Calculated properties

- heavily Br-doped γ-InSe (R3m), [Br] = 1.1×10²¹ cm⁻³ (6.25% of Se sites), layered bulk, periodic neutral impurities, site with 3 In neighbors in the layer's upper half (z), cell held at the host r2SCAN+rVV10 lattice, point group 3m at the dopant, SOC neglected: HSE06 on r2SCAN+rVV10 geometries (remark: not checked against measurements; another form is close in energy, and other methods may prefer it; unreliable, as the coarse k-mesh may polarize the carriers falsely; its carriers are neither clearly free nor bound) energy of the minority-spin valence band edge relative to the majority-spin edge 0.025 eV